Simulation summary

r²SCAN+U predicts that monoclinic LiCaNp₂O₈ in Cm has a volume per atom of 13.7 Å³ per atom.
r²SCAN+rVV10 shifted to the HSE06 gap predicts that monoclinic NaScAt₄ in P2/m has a refractive index extrapolated to infinite wavelength of 2.28, a high-frequency dielectric constant ε_∞ of 5.21, an index of refraction at 589 nm of 2.54, a long-wavelength refractive-index anisotropy of 0.095, a birefringence Δn at 589 nm of 0.289 and a direct absorption onset at α = 1 μm⁻¹ of 2.15 eV.